Calculated properties

Task: estimate the r2SCAN+rVV10 result for Cs$_{3}$PCl$_{7}$ (P4/mbm).
Answer: average Bader volume per Cs atom 37.8 Å3, average Bader volume per P atom 9.7 Å3 and average Bader volume per Cl atom 31.1 Å3